DFT results

Within r²SCAN, the (100) facet of Pr(SO4)Cl in P21/c, no. 14 (terminated by a half layer of O, with SO beneath) is found to have a surface energy σ of 0.42 J/m2. Within r²SCAN, the (110) facet of TmBe13 in Fm-3c, no. 226 (Be-terminated, with 2 Be beneath) is found to have a surface energy σ of 2.58 J/m2. The (100) facet of ZrCuSiAs-type LaZnAsO (LaZnAsO-terminated, with LaZnAsO beneath) was studied in r²SCAN, where its surface energy σ equals 0.92 J/m2. Within r²SCAN, the (010) facet of BaCoOS in Cmcm, no. 63 (S-terminated, with Ba beneath) is found to have a surface energy σ of 0.57 J/m2. The (312) facet of MoAl3 in C2/m, no. 12 (MoAl3-terminated, with MoAl3 beneath) was studied in r²SCAN, where its surface energy σ equals 1.75 J/m2. Within r²SCAN, the (10-12) facet of Sc3Mg2In in P-3m1, no. 164 (Sc3Mg2In-terminated, with Sc3Mg2In beneath) is found to have a surface energy σ of 1.13 J/m2. The (001) facet of scheelite-type CaSeO4 (terminated by 2 O, with CaSe beneath) was studied in r²SCAN, where its surface energy σ equals 0.50 J/m2. Within r²SCAN, the (11-1) facet of AgInP2O7 in P21/c, no. 14 (terminated by 2 O (out of 5 O), with O (out of PO2), P, Ag, Ag, O, PO (out of PO2), 3 O (out of 5 O) and O beneath) is found to have a surface energy σ of 0.76 J/m2. Within r2SCAN+U, the (010) facet of Hf2MoO6 in P-1, no. 2 (Hf-terminated, with O beneath) is found to have a surface energy σ of 1.23 J/m2. The (100) facet of Heusler Co2TaGa (terminated by a half layer of Co, with TaGa beneath) was studied in r²SCAN, where its surface energy σ equals 3.06 J/m2. Within r²SCAN, the (210) surface of rock-salt HgSe in Fm-3m (ending in half a plane of HgSe over HgSe) is found to have a surface energy σ of 0.33 J/m2. Within r²SCAN, the (010) facet of MgZn2O3 in Imm2, no. 44 (ZnO-terminated, with MgO beneath) is found to have a surface energy σ of 1.17 J/m2.